Calculated properties

Formula  Space group  Theory  Remark  Formation energy from the elements [eV atom⁻¹]
K2In2Si3GeO12  P1, No. 1  r2SCAN+D3(BJ)  doubtful: it includes the strain energy of another functional's geometry  -2.49
BaCaAuGa intermetallic  R3m, No. 160  DFT-r2SCAN  -  -0.58
cadmium mercury zinc telluride CdHgZn2Te4  P3m1, No. 156  DFT-r2SCAN  -  -0.45
Mg3Sc4Zr intermetallic  P4/mmm, No. 123  DFT-PBEsol  -  -0.03